Crystal & Space group & System & Theory & Remark & Result \\
\hline
O vacancy–Al complex (2 Al in place of 2 neighbouring Hf) near the interface between monoclinic HfO₂(001) and amorphous SiO₂ & - & 0.7 Å into the monoclinic HfO2 from interface 1 & HSE06 & one site in one model; a metastable level; involves a charge at which the stack's own anions bond to each other; this method missed its lab check & (+2/+1) charge transition level above the VBM of monoclinic HfO₂ 1.39 eV \\
reconstructed m-HfO₂(001) with S_O substitutions at 8.5 nm⁻², introduced after reconstruction of the bare surface & - & recoil ejection of HfS from the surface, kick along the outward normal to the group HfS as a whole with ligands that it shared with its neighbours, which has 2 Hf-O, 3 Hf-S and 1 S-Hf bonds to the surface and whose Hf lies 1.38 Å below the highest atom, 1.06 nm² cell at 0 K, one trajectory after a recoil of 15.58 eV & r2SCAN molecular dynamics & - & potential energy gained by the system at time 127.84 fs 9.51 eV; potential energy gained by the system at time 154.84 fs 10.67 eV; potential energy gained by the system at time 196.84 fs 11.46 eV; potential energy gained by the system at time 238.84 fs 10.79 eV; potential energy gained by the system at time 289.84 fs 10.94 eV \\
Al(acac) on the Rh(100) surface & - & acac: acetylacetonate & rev-vdW-DF2 & - & length of the Al–O bond in the adsorbed state 1.76 Å \\
gaseous AlH2(iBu) & - & name: dihydrido(isobutyl)aluminium & binary-encounter-Bethe (BEB) theory on Hartree-Fock orbitals with an ωB97M-V threshold & this method missed its lab check & total electron-impact ionization cross section at the peak 14.7 Å² \\
amorphous In-Ga-Zn-O (In:Ga:Zn = 3:2:1) & - & O atom (neighbours Ga at 1.80 Å (which has 4 O), In at 2.15 Å (6 O), In at 2.22 Å (6 O); 2.6 Å from the defect) at an O vacancy (charge 0; the missing O was bonded to 1 In, 2 Ga and 1 Zn; nearest metals Ga at 1.8 Å, In at 1.8 Å, Zn at 2.5 Å, Ga at 2.5 Å and Ga at 3.5 Å), 1 eV broadening, energy scale calibrated to ZnO's measured peak & r2SCAN with a full core hole & such values missed their lab check; a learned potential made the glass & oxygen K-edge photoabsorption onset (defined by σ reaching 0.25 Mb) 531.76 eV; centre of gravity of the oxygen K-edge X-ray absorption spectrum over 528–548 eV 538.39 eV; O K-edge XAS peak position (1st of 3 peaks) 533.8 eV; O K-edge absorption peak energy (2nd of 3 peaks) 536.6 eV; energy position of peak 3 of 3 in the O K-edge absorption spectrum 545.0 eV \\
the reaction N2O* → NO* + N* on Ru(0001) precovered with 1.9 chd per nm² & - & 1.59 nm² cell, chd: 1,3-cyclohexadiene & optB88-vdW//rev-vdW-DF2 & the same calculation in rev-vdW-DF2 missed its lab check on clean surfaces' barriers; the clean surface's value is doubtful; the clean surface's cell may differ in width & ETS(covered) − ETS(clean), both relative to the gas phase -0.24 eV \\
antipolar o-ZrO₂ (Pbca) with Ce substituted at 6.25% of the cation sites & - & clamped to the polar phase's (001) plane at +2% biaxial strain, in its own lowest orientation, one quasi-random Zr30Ce2O64 cell & r2SCAN & not checked against measurements & shortest pseudocubic lattice parameter 4.991 Å; length of the middle pseudocubic axis 5.200 Å; longest pseudocubic lattice parameter 5.411 Å \\
amorphous GaZnO_x (Ga/Zn = 5/1) & - & Ga atom (bonded to 4 O at 1.82 to 1.88 Å), defect-free, quenched sample 4 & HSE06 on r2SCAN geometries & such values missed their lab check; a learned potential made the glass & C_Q (e²qQ/h) of ⁷¹Ga 14.5 MHz \\
SiC & #216 & substitutional Sc on the Si site at the C-core 90° Shockley partial, Burgers vector 1/6⟨112⟩, line along ⟨110⟩, glide plane (111), core structure: glide set, with the double-period reconstruction, one defect per 12.3 Å of line & r2SCAN & - & nearest-neighbor distance of Sc in bulk, q = -1 2.10 Å; Löwdin charge of Sc in the bulk, charge state -1 1.04 e \\
a Ga dangling bond (backed by three N) near the interface of SiO2 on the polar faces of Al0.25Ga0.75N & - & 0.6 Å into the Al0.25Ga0.75N from interface 1, the metal face, (0001), of Al0.25Ga0.75N against SiO2, total charge 0, reaction: among the atoms of Ga-H + H2O, a step that breaks Ga-H, Ga-O and O-H and forms Al-O, Ga-O and H-H & HISS & one path at one site in one model; may include a change elsewhere in the stack; not checked against measurements & energy of the reaction's starting structure, taking the isolated uncharged passivated site plus H₂O in vacuum as zero -1.60 eV; EFS relative to isolated neutral passivated site + H₂O(g) -0.46 eV \\
gaseous CoCp(py) & - & name: (cyclopentadienyl)(pyridine)cobalt & binary-encounter-Bethe (BEB) theory on Hartree-Fock orbitals with an ωB97M-V threshold & not checked against measurements & total EI cross section (50 eV) 24.3 Å²; total EI cross section (70 eV) 26.2 Å²; total EI cross section (100 eV) 26.1 Å²; total EI cross section (200 eV) 21.7 Å²; total EI cross section (500 eV) 13.3 Å²; total EI cross section (1000 eV) 8.23 Å² \\
hydroxylated (0001) surface of α-Al₂O₃ with a bridging OH density of 15.3 nm⁻² & - & reaction O-H* + SbCl3 → O-SbCl2* + HCl (first ligand exchange), 1.37 nm² cell & transition-state theory on rev-vdW-DF2//r2SCAN+rVV10 & r2SCAN+rVV10 missed its lab check on barriers; a higher saddle may lie on the way & log10 of the rate coefficient in s⁻¹ for crossing the barrier out of the adsorbed state at 300 °C 6.5; log10 of the rate coefficient in s⁻¹ for crossing the barrier out of the adsorbed state at 400 °C 7.5 \\
amorphous InZnO_x (In/Zn = 1/1) & - & In atom (bonded to 5 O; to 6 O without the defect; 3.78 Å from the defect) at an O vacancy holding one H (charge +1; as H on metal; the missing O was bonded to 1 In and 2 Zn; nearest metals Zn at 1.8 Å, Zn at 1.9 Å, In at 2.4 Å, In at 3.4 Å and Zn at 3.5 Å) & r2SCAN & such values missed their lab check, which had only other elements; a learned potential made the glass & ¹¹⁵In quadrupole coupling C_Q (eQV_zz/h) 176 MHz; quadrupolar asymmetry parameter ηQ 0.65 \\
beta-Si3N4 & P63/m & B on Si's site next to Si on N's site, charge +1, spin 1/2, on the N site with 3 Si at a mean 1.73 Å, about C1 symmetry & PBEsol on HSE06 geometries & - & net spin magnetization summed over all B sites 0.13 electrons; net spin magnetization summed over all N sites 0.42 electrons; net spin magnetization summed over all Si sites 0.44 electrons \\
amorphous In-Ga-Zn-O (In:Ga:Zn = 2:1:3) & - & O atom (neighbours In at 2.13 Å (which has 5 O), In at 2.16 Å (5 O), In at 2.23 Å (6 O), In at 2.27 Å (6 O); 2.84 Å from the defect) at an O vacancy (charge 0; the missing O was bonded to 1 In, 1 Ga and 1 Zn; nearest metals Ga at 1.7 Å, Zn at 1.7 Å, In at 2.2 Å, In at 3.0 Å and Zn at 3.3 Å), 1 eV broadening, energy scale calibrated to ZnO's measured peak & r2SCAN with half a core hole & such values missed their lab check; a learned potential made the glass & oxygen K-edge photoabsorption onset (defined by σ reaching 0.25 Mb) 531.10 eV; centre of gravity of the oxygen K-edge X-ray absorption spectrum over 528–548 eV 538.23 eV; O K-edge XAS peak position (1st of 2 peaks) 533.3 eV; O K-edge absorption peak energy (2nd of 2 peaks) 538.9 eV \\
cubic Sc₂O₃ & - & magnesium replacing scandium (MgSc), on the Sc site with 6 O neighbours at a mean 2.12 Å, net spin 1 μB at charge 0 and 0 μB at charge -1, in a metastable form at charge 0 & HISS & the same atoms are lower as another defect; from an extrapolated curve; such barriers missed their lab check, and real ones can be far lower & height of the crossing point above the initial-state minimum in the configuration coordinate diagram, hole capture at q = -1 0.02 eV; Marcus barrier for hole capture in charge state -1 0.03 eV \\